WSrO4 (#36) / DFT-PBEsol / cell volume per atom: 13.3 Å3/atom